First-principles data

Formula & Symmetry & Theory & B$_{0}$ [GPa] \\
\hline
CaNbNO2 & P4mm & PBEsol & 101 \\
Y$_{4}$In$_{2}$O & #139 & MACE-MPA-0 (machine-learned potential) & 58 \\
BeMgSn2As4 & I-4 & PET-OMat-S+D3(BJ) (machine-learned potential) & 58 \\
Rb$_{3}$K$_{3}$Te$_{2}$F$_{2}$ & #69 & PET-MAD-S 1.6 (machine-learned potential) & 22 \\